Compound & Symmetry & experiment & Theory & G [GPa] & Young's modulus [GPa] \\
\hline
Gd2Mo2O7 & I4_1/a & - & r²SCAN+U & 90 & 234 \\
Tb3Al & Pm-3m & - & DFT (r2SCAN) & 35 & 86 \\
Sr2TiTaO6 & Fm-3m & - & DFT (r2SCAN) & 108 & 271 \\
BiCu2O4 & P2/m & - & r²SCAN+U & 28 & 71 \\
Cu3Ti3O8 & C2/m & - & r²SCAN+U & 52 & 140 \\
AlB2 & P6/mmm & Young's modulus 500 GPa (single crystal, platelets, tensile, in platelet plane) & DFT (r2SCAN) & 125 & 309 \\
Pr3Os & Pnma & - & DFT (r2SCAN) & 18 & 48 \\
Ta9Fe11Sb10 & P-4m2 & - & DFT (r2SCAN) & 92 & 235 \\
Na2AgAl3Se6 & C2/c & - & DFT (r2SCAN) & 15 & 39 \\
VTeCl3OF4 & Cm & - & r²SCAN+rVV10 & 10 & 26 \\
Cu3In9Se14 & P1 & - & DFT (r2SCAN) & 16 & 40 \\
CuAgP4 & P-1 & - & DFT (r2SCAN) & 39 & 101 \\